crystal  case  functional  remark  quadrupole coupling C_Q of ²H [MHz]  field-gradient asymmetry η
amorphous indium gallium zinc oxide with an atomic ratio of In:Ga:Zn = 5:1:3  H atom (neighbours In at 2.00 Å (which has 5 O), In at 2.05 Å (5 O), In at 2.29 Å (5 O); nearest O at 2.45 and 2.50 Å) at interstitial H (charge -1; as H on metal; nearest metals In at 2.0 Å, In at 2.1 Å, In at 2.3 Å, Zn at 2.8 Å and Ga at 3.4 Å)  LAK on r²SCAN geometries  such values missed their lab check, which had only other elements; a learned potential made the glass; usually not the lowest form at this charge  0.023  0.81
amorphous InGaZnO4 of low density (4.75 g/cm³)  H atom (of a hydroxyl; nearest O at 0.980 and 2.08 Å; its O has In at 2.22 Å (which has 5 O), In at 2.27 Å (5 O), In at 2.33 Å (5 O)) at an O vacancy holding two H (charge +2; as one H on metal and a hydroxyl; the missing O was bonded to 2 In, 1 Ga and 1 Zn; nearest metals Ga at 1.9 Å, In at 2.2 Å, In at 2.6 Å, Zn at 2.6 Å and Zn at 3.5 Å)  HSE06 on r²SCAN geometries  such values missed their lab check, which had only other elements; a learned potential made the glass  0.258  0.07
amorphous indium gallium zinc oxide with an atomic ratio of In:Ga:Zn = 1:1:4  H atom (neighbours Zn at 1.67 Å (which has 3 O), Zn at 1.75 Å (3 O), Zn at 2.17 Å (4 O); nearest O at 2.34 and 2.66 Å) at interstitial H (charge -1; as H on metal; nearest metals Zn at 1.7 Å, Zn at 1.8 Å, Zn at 2.2 Å, Zn at 2.7 Å and Zn at 2.9 Å)  HSE06 on r²SCAN geometries  such values missed their lab check, which had only other elements; a learned potential made the glass; usually not the lowest form at this charge; the sign means little, as η is near 1  0.047  0.93
amorphous indium gallium zinc oxide with an atomic ratio of In:Ga:Zn = 3:1:1  H atom (of a hydroxyl; nearest O at 0.969 and 2.37 Å; its O has In at 2.14 Å (which has 6 O), In at 2.34 Å (6 O), In at 2.43 Å (5 O)) at interstitial H (charge +1; as a hydroxyl; nearest metals In at 2.5 Å, In at 2.8 Å, In at 2.9 Å, In at 3.1 Å and In at 3.1 Å)  r2SCAN  such values missed their lab check, which had only other elements; a learned potential made the glass  0.291  0.04